Calculated properties

At the DFT (PBEsol) level, Co_Cu in tetragonal Cu2GaTe4Zn (I-42m, no. 121) (1-in-8 replacement) shows a density of states within about 0.4 eV of the Fermi level of 0.424 states/eV per atom, a spin polarisation near the Fermi level of -2.47 %, a net spin moment of the cell of 1.994 μB and a largest spin moment on one atom of 1.661 μB. At the DFT (r2SCAN) level, Ni6SnTe2 (I4mm) shows a density of states within about 0.2 eV of the Fermi level of 0.599 states/eV per atom. According to DFT (PBEsol), a (001)-oriented orthorhombic Cs2MnSnTe4 surface (Fddd, no. 70) (thickness t = 12.7 Å) has a mean distance to the nearest neighbour of 3.012 Å, a distance between the film's outermost nuclei of 9.519 Å and a shortest distance between two atoms of 2.717 Å. According to DFT (PBEsol), V_Sr⁰ in orthorhombic AgIn2Sr (Cmcm, no. 63) (pure-element reservoirs, 32-atom supercell) has a defect formation energy of 2.4 eV. According to hybrid DFT (HSE06), Li_Zn in trigonal Al6FeZn2 (P31m, no. 157) (1-in-12 replacement) has a density of states within about 0.4 eV of the Fermi level of 0.316 states/eV per atom. At the DFT (r2SCAN) level, a (101)-oriented tetragonal MnRh4Ti5 surface (P4/mmm, no. 123) (thickness t = 8.7 Å) (remark: doubtful) shows a net moment of 0.2 μB per atom. According to DFT (r2SCAN), V_Au⁰ (site 2 of 3) in tetragonal AgAu4Sn3Sr2 (P-4m2, no. 115) (pure-element reservoirs, 30-atom supercell) has a defect formation energy of 0.8 eV. At the DFT (r2SCAN) level, tetragonal LaPdRhSi2 (I-4m2, no. 119) shows an energy of formation of -1.0 eV per atom.